Li$_{3}$ReO$_{4}$ (#121); HSE06; ΔH$_{f}$: -1.76 eV atom⁻¹
MoW7 (P4/mmm); LDA (remark: doubtful); N(E) within ~0.2 eV of E$_{F}$: 0.532 states/eV per atom
ScTiS (#129); PBEsol+SOC; N(E) within ~0.2 eV of E$_{F}$: 0.877 states/eV per atom; largest atomic spin magnetic moment: 0.367 Bohr magnetons; maximum absolute site-resolved orbital moment m$_{orb}$: 0.007 Bohr magnetons
TiVP (#189); HSE06 (remark: doubtful: it includes the strain energy of another functional's geometry); ΔH$_{f}$: -1.13 eV atom⁻¹
TaW2Ru (C2/m); r2SCAN; room-temperature resistivity: 17.6 μΩ-cm
InRuAs (P-62m); TM; volume per atom: 17.1 Å^3/atom
γ''-NbNi3 (I4/mmm), -1% uniaxial strain along [001]; PET-OMat-S (machine-learned potential); E$_{strain}$: 0.717 meV/atom; uniaxial tensile stress (negative in compression): -1.772 GPa
Cu$_{2}$CdSiSe$_{2}$Te$_{2}$ (#5); PBEsol; bulk modulus: 62 GPa
SrSn$_{4}$S$_{5}$ (#71); r2SCAN; ΔH$_{f}$: -0.81 eV atom⁻¹
K4Na2PAs (P-6m2); r2SCAN; volume per atom: 31.3 Å^3/atom
Ga4PAs2Sb (R3m); GFN1-xTB (tight binding) (remark: without LO-TO splitting); ω$_{max}$(Γ): 325 cm⁻¹
Cr$_{2}$W (#69); PBEsol; volume per atom: 12.8 Å^3/atom
ordered SnSe$_{0.75}$S$_{1.25}$ (#8); HSE06+D3(BJ); ΔH$_{f}$: -0.55 eV atom⁻¹
CaAl$_{2}$SeTe$_{3}$ (#1); HSE06 (remark: doubtful: the cells may differ in a second way, such as a distortion that only some of them made, so their differences needn't come from the stated change); calculated lowest direct band-gap energy E$_{dir}$: 3.570 eV
L10 PtPd (P4/mmm); MACE-MPA-0 (machine-learned potential); ΔH$_{f}$: 0.03 eV atom⁻¹
PtPd$_{2}$Cd (#123); WC; volume per atom: 15.7 Å^3/atom
BaBe$_{2}$P$_{2}$ (#164); r2SCAN; ρ: 3.825 g/cm³; ⟨d$_{NN}$⟩: 2.414 angstrom; a: 3.866 angstrom; length of lattice vector c: 7.287 angstrom; average nearest-neighbor distance at the 6-coordinate Ba site: 3.157 angstrom
Rb4SSe (R-3m), on the lattice of K4SSe; LDA; calculated lowest direct band-gap energy E$_{dir}$: 2.219 eV
Y$_{4}$GaN$_{5}$ (#12); PET-OMat-S (machine-learned potential); lowest zone-center optical phonon frequency (negative if imaginary): -127.0 cm⁻¹
ordered Hf$_{1.5}$Ti$_{0.5}$CN (#25); MACE-MPA-0 (machine-learned potential); bulk modulus: 275 GPa
ZnHfN$_{2}$ (#122), +0.8% biaxial strain in the (001) plane; HSE06; calculated lowest direct band-gap energy E$_{dir}$: 3.861 eV
RuAuBi2O6 (R3); HSE06; magnetic moment: 0.30 μ_B/atom
ordered CdS$_{0.25}$Se$_{0.5}$Te$_{0.25}$ (#115), at 2 GPa; PBEsol; lowest zone-center optical phonon frequency (negative if imaginary): 26.57 cm⁻¹
SrCa2LiN (P4/mmm), on the lattice of SrCa2AgN; r2SCAN; bulk resistivity × MFP, c direction: 15.91 10⁻¹⁶ Ω m²
LaTi$_{2}$Ga$_{2}$ (#139), on the lattice of LaSc2Ga2; HSE06; N(E) within ~0.2 eV of E$_{F}$: 0.693 states/eV per atom; spin polarisation in the vicinity of the Fermi level: 7.64 %; largest atomic spin magnetic moment: 1.248 Bohr magnetons
Ga$_{2}$AlNP$_{2}$ (#119), -2.4% biaxial strain in the (001) plane; PBEsol; E$_{strain}$: 10.51 meV/atom; half-trace of the in-plane stress tensor (compression negative): -4.086 GPa
ordered Cd$_{0.5}$Hg$_{0.5}$S (#160); r2SCAN (remark: without LO-TO splitting); ω$_{max}$(Γ): 291 cm⁻¹
Mg2CdHgZnS5 (Cm); PBEsol; calculated E$_{g}$: 1.45 eV
ZrPdAuSn (#216); PET-MAD-S 1.6 (machine-learned potential); volume per atom: 18.8 Å^3/atom
ordered In$_{0.2}$Sc$_{0.2}$Al$_{0.6}$N (#160), +1.2% uniaxial strain along [0001]; HSE12; calculated lowest direct band-gap energy E$_{dir}$: 3.036 eV; E$_{strain}$: 1.906 meV/atom; uniaxial tensile stress (negative in compression): 4.222 GPa
stannite-type Cu$_{2}$CdSiTe$_{4}$, +1.5% biaxial strain in the (001) plane, other dimensions held; PBEsol; E$_{strain}$: 4.551 meV/atom; half-trace of the in-plane stress tensor (compression negative): 1.722 GPa
Zn3CdS4 (P-43m); PBEsol; volume per atom: 20.5 Å^3/atom